Simulation summary

Pd3Be (Pnma) | r2SCAN | spin polarisation of the current, negative for the minority spin: 0.0 % | lowest plasma frequency of any direction: 3.67 eV | highest plasma frequency of any direction: 4.02 eV | resistivity times mean free path: 17.0 10⁻¹⁶ Ω m² | resistivity times mean free path, along the best axis: 16.4 10⁻¹⁶ Ω m² | resistivity times mean free path, along the worst axis: 18.0 10⁻¹⁶ Ω m²
Mo2BaAs2 (Amm2, No. 38) | r2SCAN+rVV10 | spin polarisation of the current, negative for the minority spin: 0.0 % | root-mean-square Fermi velocity: 1.95 10⁵ m/s | lowest plasma frequency of any direction: 0.76 eV | resistivity times mean free path: 53.5 10⁻¹⁶ Ω m² | resistivity times mean free path, along the best axis: 25.3 10⁻¹⁶ Ω m² | resistivity times mean free path, along the worst axis: 124.8 10⁻¹⁶ Ω m²
Mn2AuHg (Fm-3m) | r2SCAN | spin polarisation of the current, negative for the minority spin: 0.0 % | lowest plasma frequency of any direction: 5.66 eV | highest plasma frequency of any direction: 5.66 eV | resistivity times mean free path: 11.2 10⁻¹⁶ Ω m² | resistivity times mean free path, along the best axis: 11.2 10⁻¹⁶ Ω m² | resistivity times mean free path, along the worst axis: 11.2 10⁻¹⁶ Ω m²
NiW3B3 (Cmcm, No. 63) | r2SCAN | spin polarisation of the current, negative for the minority spin: 0.0 % | lowest plasma frequency of any direction: 3.86 eV | highest plasma frequency of any direction: 4.39 eV | resistivity times mean free path: 14.9 10⁻¹⁶ Ω m² | resistivity times mean free path, along the best axis: 13.4 10⁻¹⁶ Ω m² | resistivity times mean free path, along the worst axis: 16.1 10⁻¹⁶ Ω m²
Cd13Cs (Fm-3c, No. 226) | r2SCAN | spin polarisation of the current, negative for the minority spin: 0.0 %
NiTa4Ge (I422, No. 97) | r2SCAN | spin polarisation of the current, negative for the minority spin: 0.0 % | lowest plasma frequency of any direction: 1.83 eV | highest plasma frequency of any direction: 2.36 eV | resistivity times mean free path: 31.2 10⁻¹⁶ Ω m² | resistivity times mean free path, along the best axis: 22.6 10⁻¹⁶ Ω m² | resistivity times mean free path, along the worst axis: 38.5 10⁻¹⁶ Ω m²
InPtY (P-62m, No. 189) | r2SCAN | spin polarisation of the current, negative for the minority spin: 0.0 % | lowest plasma frequency of any direction: 3.15 eV | highest plasma frequency of any direction: 5.01 eV | resistivity times mean free path: 15.4 10⁻¹⁶ Ω m² | resistivity times mean free path, along the best axis: 9.4 10⁻¹⁶ Ω m² | resistivity times mean free path, along the worst axis: 22.6 10⁻¹⁶ Ω m²
Y3CI4 (C2/m) | r2SCAN+rVV10 | spin polarisation of the current, negative for the minority spin: 0.0 % | root-mean-square Fermi velocity: 3.20 10⁵ m/s | lowest plasma frequency of any direction: 0.48 eV | resistivity times mean free path: 60.6 10⁻¹⁶ Ω m² | resistivity times mean free path, along the best axis: 22.5 10⁻¹⁶ Ω m² | resistivity times mean free path, along the worst axis: 594.4 10⁻¹⁶ Ω m²
Nb6BaS8 (P-3, No. 147) | r2SCAN+rVV10 | spin polarisation of the current, negative for the minority spin: 20 % | root-mean-square Fermi velocity: 5.30 10⁵ m/s | lowest plasma frequency of any direction: 0.57 eV | resistivity times mean free path: 41.1 10⁻¹⁶ Ω m² | resistivity times mean free path, along the best axis: 14.3 10⁻¹⁶ Ω m² | resistivity times mean free path, along the worst axis: 650.5 10⁻¹⁶ Ω m²
Li8Pb5 (I4/mmm) | r2SCAN | spin polarisation of the current, negative for the minority spin: 0.0 % | lowest plasma frequency of any direction: 1.56 eV | highest plasma frequency of any direction: 7.89 eV | resistivity times mean free path: 14.3 10⁻¹⁶ Ω m² | resistivity times mean free path, along the best axis: 9.9 10⁻¹⁶ Ω m² | resistivity times mean free path, along the worst axis: 131.1 10⁻¹⁶ Ω m²
Ga2NiMg6 (P-62m, No. 189) | PBE | spin polarisation of the current, negative for the minority spin: 0.0 %
trigonal dititanium carbide (R-3m, No. 166) | r2SCAN+rVV10 | spin polarisation of the current, negative for the minority spin: 0.0 % | root-mean-square Fermi velocity: 3.22 10⁵ m/s | lowest plasma frequency of any direction: 3.03 eV | resistivity times mean free path: 12.1 10⁻¹⁶ Ω m² | resistivity times mean free path, along the best axis: 10.4 10⁻¹⁶ Ω m² | resistivity times mean free path, along the worst axis: 18.2 10⁻¹⁶ Ω m²
YB2C2 (P4/mbm) | r2SCAN+rVV10 | spin polarisation of the current, negative for the minority spin: 0.0 % | root-mean-square Fermi velocity: 7.76 10⁵ m/s | lowest plasma frequency of any direction: 5.23 eV | resistivity times mean free path: 14.9 10⁻¹⁶ Ω m² | resistivity times mean free path, along the best axis: 13.9 10⁻¹⁶ Ω m² | resistivity times mean free path, along the worst axis: 15.4 10⁻¹⁶ Ω m²
La3Ca2Ge3 (P6_3/mcm, No. 193) | r2SCAN | spin polarisation of the current, negative for the minority spin: 36 % | lowest plasma frequency of any direction: 1.17 eV | highest plasma frequency of any direction: 1.36 eV | resistivity times mean free path: 119.8 10⁻¹⁶ Ω m² | resistivity times mean free path, along the best axis: 117.5 10⁻¹⁶ Ω m² | resistivity times mean free path, along the worst axis: 121.0 10⁻¹⁶ Ω m²
Cu4NaAs2 (R-3m, No. 166) | r2SCAN+rVV10 | spin polarisation of the current, negative for the minority spin: 0.0 % | root-mean-square Fermi velocity: 6.24 10⁵ m/s | lowest plasma frequency of any direction: 0.77 eV | resistivity times mean free path: 18.9 10⁻¹⁶ Ω m² | resistivity times mean free path, along the best axis: 12.8 10⁻¹⁶ Ω m² | resistivity times mean free path, along the worst axis: 397.7 10⁻¹⁶ Ω m²
LuPt2Si (Pnma) | r2SCAN | spin polarisation of the current, negative for the minority spin: 0.0 % | lowest plasma frequency of any direction: 2.50 eV | highest plasma frequency of any direction: 3.45 eV | resistivity times mean free path: 22.5 10⁻¹⁶ Ω m² | resistivity times mean free path, along the best axis: 18.6 10⁻¹⁶ Ω m² | resistivity times mean free path, along the worst axis: 35.9 10⁻¹⁶ Ω m²
Cs2Hg5Cd (Amm2) | r2SCAN+rVV10 | spin polarisation of the current, negative for the minority spin: 0.0 % | ratio of the highest to the middle plasma frequency: 2.0
YAuSi (P63/mmc) | r2SCAN | spin polarisation of the current, negative for the minority spin: 0.0 % | lowest plasma frequency of any direction: 3.05 eV | highest plasma frequency of any direction: 3.81 eV | resistivity times mean free path: 21.1 10⁻¹⁶ Ω m² | resistivity times mean free path, along the best axis: 20.5 10⁻¹⁶ Ω m² | resistivity times mean free path, along the worst axis: 21.4 10⁻¹⁶ Ω m²
Ti2NbAu (P42/mmc) | r2SCAN+rVV10 | spin polarisation of the current, negative for the minority spin: 0.0 %
SrN (strontium mononitride) (C2/m, No. 12) | r2SCAN | spin polarisation of the current, negative for the minority spin: -1 % | lowest plasma frequency of any direction: 0.30 eV | highest plasma frequency in r2SCAN: 1.90 eV | resistivity times mean free path: 68.2 10⁻¹⁶ Ω m² | resistivity times mean free path, along the best axis: 33.8 10⁻¹⁶ Ω m² | resistivity times mean free path, along the worst axis: 957.0 10⁻¹⁶ Ω m²
LaCBr (C2/m, No. 12) | r2SCAN | spin polarisation of the current, negative for the minority spin: 0.0 % | lowest plasma frequency of any direction: 0.25 eV | highest plasma frequency of any direction: 4.19 eV | resistivity times mean free path: 31.2 10⁻¹⁶ Ω m² | resistivity times mean free path, along the best axis: 16.7 10⁻¹⁶ Ω m² | root-mean-square Fermi velocity: 4.70 10⁵ m/s
Mo2ScB4 (Immm, No. 71) | r2SCAN | spin polarisation of the current, negative for the minority spin: 0.0 % | lowest plasma frequency of any direction: 3.87 eV | highest plasma frequency of any direction: 4.70 eV | mean product of resistivity and mean free path: 15.3 10⁻¹⁶ Ω m² | resistivity times mean free path, along the best axis: 13.5 10⁻¹⁶ Ω m² | resistivity times mean free path, along the worst axis: 19.7 10⁻¹⁶ Ω m²
ReTa2Ti (Fm-3m, No. 225) | r2SCAN | spin polarisation of the current, negative for the minority spin: 0.0 % | lowest plasma frequency of any direction: 4.49 eV | highest plasma frequency of any direction: 4.49 eV | resistivity times mean free path: 12.3 10⁻¹⁶ Ω m² | resistivity times mean free path, along the best axis: 12.3 10⁻¹⁶ Ω m² | resistivity times mean free path, along the worst axis: 12.3 10⁻¹⁶ Ω m²
Y3Lu2Si3 (P6_3/mcm, No. 193) | r2SCAN | spin polarisation of the current, negative for the minority spin: 0.0 % | lowest plasma frequency of any direction: 1.90 eV | highest plasma frequency of any direction: 2.10 eV | resistivity times mean free path: 38.3 10⁻¹⁶ Ω m² | resistivity times mean free path, along the best axis: 30.4 10⁻¹⁶ Ω m² | resistivity times mean free path, along the worst axis: 43.9 10⁻¹⁶ Ω m²
ScMo6S8 (R-3) | r2SCAN+rVV10 | spin polarisation of the current, negative for the minority spin: 0.0 % | root-mean-square Fermi velocity: 2.40 10⁵ m/s | lowest plasma frequency of any direction: 1.10 eV | resistivity times mean free path: 45.3 10⁻¹⁶ Ω m² | resistivity times mean free path, along the best axis: 21.6 10⁻¹⁶ Ω m² | resistivity times mean free path, along the worst axis: 100.4 10⁻¹⁶ Ω m²
D024 Pd3Ti (P6_3/mmc, No. 194) | r2SCAN | spin polarisation of the current, negative for the minority spin: 0.0 % | lowest plasma frequency of any direction: 2.27 eV | highest plasma frequency of any direction: 2.59 eV | resistivity times mean free path: 37.1 10⁻¹⁶ Ω m² | resistivity times mean free path, along the best axis: 27.3 10⁻¹⁶ Ω m² | resistivity times mean free path, along the worst axis: 45.1 10⁻¹⁶ Ω m²
Ta2Re (P-3m1) | r2SCAN | spin polarisation of the current, negative for the minority spin: 0.0 % | lowest plasma frequency of any direction: 6.47 eV | highest plasma frequency of any direction: 6.54 eV | mean product of resistivity and mean free path: 9.1 10⁻¹⁶ Ω m² | resistivity times mean free path, along the best axis: 9.0 10⁻¹⁶ Ω m² | resistivity times mean free path, along the worst axis: 9.3 10⁻¹⁶ Ω m²
IrNaO3 (Pm-3m, No. 221) | r2SCAN | spin polarisation of the current, negative for the minority spin: -62 % | lowest plasma frequency of any direction: 4.49 eV | highest plasma frequency of any direction: 4.49 eV | resistivity times mean free path: 13.3 10⁻¹⁶ Ω m² | resistivity times mean free path, along the best axis: 13.3 10⁻¹⁶ Ω m² | resistivity times mean free path, along the worst axis: 13.3 10⁻¹⁶ Ω m²
Be12Co (I4/mmm, No. 139) | PBE | spin polarisation of the current, negative for the minority spin: 0.0 % | ratio of the highest to the lowest plasma frequency: 1.16
Sr5Ge3 (I4/mcm, No. 140) | r2SCAN | spin polarisation of the current, negative for the minority spin: 0.0 % | lowest plasma frequency of any direction: 0.60 eV | highest plasma frequency of any direction: 1.32 eV | resistivity times mean free path: 102.0 10⁻¹⁶ Ω m² | resistivity times mean free path, along the best axis: 72.9 10⁻¹⁶ Ω m² | resistivity times mean free path, along the worst axis: 504.6 10⁻¹⁶ Ω m²
Co4NdB4 (P4_2/n, No. 86) | r2SCAN+rVV10 | spin polarisation of the current, negative for the minority spin: 0.0 % | root-mean-square Fermi velocity: 1.81 10⁵ m/s | lowest plasma frequency of any direction: 1.14 eV | resistivity times mean free path: 31.5 10⁻¹⁶ Ω m² | resistivity times mean free path, along the best axis: 15.8 10⁻¹⁶ Ω m² | resistivity times mean free path, along the worst axis: 63.2 10⁻¹⁶ Ω m²
Al7Hf (P4/mmm, No. 123) | r2SCAN+rVV10 | spin polarisation of the current, negative for the minority spin: 0.0 % | root-mean-square Fermi velocity: 7.36 10⁵ m/s | lowest plasma frequency of any direction: 4.35 eV | resistivity times mean free path: 12.3 10⁻¹⁶ Ω m² | resistivity times mean free path, along the best axis: 10.5 10⁻¹⁶ Ω m² | resistivity times mean free path, along the worst axis: 19.0 10⁻¹⁶ Ω m²